Computed values

According to r2SCAN+rVV10, BaAsF (P21/m) has a bulk modulus B0 of 45 GPa. At the r2SCAN+D4 level, ordered As2Te1.5Se1.5 (R3m) shows a bulk modulus B0 of 34 GPa.